First-principles data

r²SCAN predicts that KCa2W2ReO12 (C2/c) has a crystal density of 5.71 g/cm^3, a ΔE vs. competing phases of 18 meV/atom and a cohesive energy of 6.06 eV per atom. r2SCAN+U predicts that Ba2Fe2O5 (Imma) has a crystal density of 5.85 g/cm^3 and a ΔE vs. competing phases of 22 meV/atom. r2SCAN+rVV10 predicts that tetragonal CsLi3Ba3Pt3 (P4/nmm) has a crystal density of 6.25 g/cm^3, a ΔE vs. competing phases of 22 meV/atom, a cohesive energy of 3.58 eV per atom and a density of states at the Fermi energy of 0.55 per eV per atom. r2SCAN+rVV10 gives tetragonal Rb5Na2Ag8V5O20 (I-4) a crystal density of 5.14 g/cm^3, a ΔE vs. competing phases of 20 meV/atom and a cohesive energy of 4.62 eV per atom. r²SCAN gives trigonal Hf4Ta2InPbB8 (P3m1) a crystal density of 11.77 g/cm^3, a cohesive energy of 6.68 eV per atom and a density of states at the Fermi energy of 0.226 per eV per atom. r2SCANh predicts that orthorhombic Na2BiCu4O8 (Ibam) has a crystal density of 5.82 g/cm^3 and a ΔE vs. competing phases of 66 meV/atom. r²SCAN predicts that Sc2Mo3O12 (P2/c) has a crystal density of 4.59 g/cm^3, a ΔE vs. competing phases of 58 meV/atom and a cohesive energy of 6.08 eV per atom. r²SCAN predicts that orthorhombic TiGe2O6 (Pbcn) has a crystal density of 5.62 g/cm^3, a ΔE vs. competing phases of 30 meV/atom and a cohesive energy of 5.57 eV per atom. r²SCAN predicts that TaO2F (P-6m2) has a crystal density of 5.91 g/cm^3 and a cohesive energy of 6.86 eV per atom. r²SCAN predicts that monoclinic LiSrLa3ZnSb2O12 (P2_1) has a crystal density of 6.55 g/cm^3, a ΔE vs. competing phases of 1 meV/atom and a cohesive energy of 5.50 eV per atom. r2SCAN+rVV10 gives trigonal LiSr4BiTe3 (P-3m1) a crystal density of 5.07 g/cm^3, a ΔE vs. competing phases of 8 meV/atom and a cohesive energy of 3.84 eV per atom. r²SCAN predicts that Fe3Co4Zn (P4/mmm) has a crystal density of 8.58 g/cm^3, a ΔE vs. competing phases of 29 meV/atom, a cohesive energy of 4.45 eV per atom and a density of states at the Fermi energy of 0.61 per eV per atom.